Rb₄SnPb₃Br₁₂ [I4/m, no. 87], on the lattice of Cs4SnPb3Br12 by HSE06 -> mean distance to the nearest neighbour 3.134 Å, mean distance from the Rb site to its 8 nearest neighbours 3.897 Å
Fe₇Mn₃PdNi₃ [P4mm, no. 99] by PET-OMat-S (machine-learned potential) -> bulk modulus 152 GPa
Co₂IrMoO₈ [C2/m, no. 12] by PBE+U -> largest spin moment on one atom 2.750 μB
Cd₇Se₆Te [R3m, no. 160] by MACE-MPA-0 (machine-learned potential) -> bulk modulus 38 GPa